DFT results

Formula	Symmetry	System	Method	Remark	Result
CdS	P63mc	-	r2SCAN+rVV10	-	mean on site force constant (Cd) 99 N/m; mean on site force constant (S) 127 N/m
Zn3TeSe2	Cc	-	r2SCAN + spin-orbit coupling	-	undoped carriers of each sign (900 K) 8.6e+14 per cm³
AsSe2	C2/m	electrons	r2SCAN + spin-orbit coupling	The undoped crystal's own electrons and holes change the coefficient by 10 μV/K or more up to 10¹⁹ per cm³ at 900 K, and the second set's often at heavier doping and lower temperature too. Those values hang on the gap, and on giving electrons and holes the same relaxation time. r2SCAN usually makes a gap too narrow. HSE06 gives these bands a gap of 1.06 eV	Seebeck coefficient at 300 K (doping 1e+18 per cm³) -511 μV/K; Seebeck coefficient at 300 K (doping 1e+19 per cm³) -317 μV/K; Seebeck coefficient at 300 K (doping 1e+20 per cm³) -146 μV/K; Seebeck coefficient at 300 K (doping 1e+21 per cm³) -40 μV/K
trititanium pentaoxide	C2/m	-	r2SCAN+U	without LO-TO splitting	highest zone-center phonon 752 cm-1